Simulation summary

FeCu4S4 [I-42m]
functional: PBEsol
lattice constant a: 5.261 Å
lattice constant c: 10.43 Å

Al3NiPt2Hf3 [#157]
functional: r2SCAN
lattice constant a: 7.049 Å
lattice constant c: 3.504 Å

AlPtHf [#189], Pd_Pt center (next to 3 Al and 6 Hf), 1 of 9 replaced
functional: PBEsol
lattice constant a: 7.093 Å
lattice constant c: 3.546 Å
mean distance from the doped site to its 9 nearest neighbours: 2.754 Å
change in volume per atom: -0.080 %

In7Te10 [#155], Bi_In center (site 3 of 3), 1 of 14 replaced
functional: HSE06
lattice constant a: 15.30 Å
lattice constant c: 19.47 Å
mean distance from the doped site to its 4 nearest neighbours: 3.073 Å
change in volume per atom: 1.711 %

Mg6ZnGa [I4/mmm]
functional: r2SCAN
remark: doubtful: the k-mesh, or the interpolation on it, may be too coarse
lattice constant a: 4.564 Å
lattice constant c: 15.68 Å

RhCuF6 [#148], Al_Rh center, 1 of 4 replaced
functional: r2SCAN
lattice constant a: 4.833 Å
lattice constant c: 13.34 Å
mean distance from the doped site to its 6 nearest neighbours: 1.827 Å
change in volume per atom: -1.706 %

GdTe3, Se_Te center (6-fold site) in a sheet, 1 of 24 replaced
functional: PBEsol
lattice constant a: 4.272 Å
height between the outermost atoms: 9.095 Å
mean distance from the doped site to its 6 nearest neighbours: 3.008 Å
change in area per atom: -0.941 %

Sn2GeSi11 [#1], As_Sn center (next to 2 Si and 2 Sn), 1 of 4 replaced
functional: r2SCAN
lattice constant a: 3.927 Å
lattice constant b: 8.822 Å
lattice constant c: 9.653 Å
mean distance from the doped site to its 4 nearest neighbours: 2.531 Å
change in volume per atom: -1.644 %